{"compound": "barium metaniobate (BaNb2O6)", "space_group": "C222_1", "system": "(001) slab, terminated by a half-occupied layer of Ba2O2 over 3 O, from the bulk band edges", "method": "HSE06", "IP [eV]": 6.53}